First-principles data

Task: estimate the HSEsol result for trigonal Y2InN3 (space group No. 164).
Answer: theoretical band gap 2.26 eV

Q: What does PET-OMAD-S (machine-learned potential) give for orthorhombic TaVN2 (space group No. 25) (uniaxially strained by -1% along [100])?
A: The min. optical phonon freq. at Γ (imag. as negative) is 231.5 1/cm.

Task: estimate the DFT-PBE result for orthorhombic Sn2HfTiO6 (space group No. 25).
Answer: average volume per atom 14.0 Å³/atom

Q: What does RPBE give for cubic Sc3TiN4 (space group No. 221)?
A: The average DOS within approximately ±0.2 eV of the Fermi level is 0.170 states/eV per atom.